DFT results

| Crystal | Case | Method | Atomic spin population (Voronoi partitioning) [electrons] |
|---|---|---|---|
| c-Si | carbon–carbon complex (C_Si–Cᵢ), charge 0, spin 1, about D2d symmetry, nucleus: Si with 4 Si at 2.35 to 2.36 Å, 7.22 Å from the atom with the most spin, mean of 8 alike | r²SCAN on HSE06 geometries | 0.008 |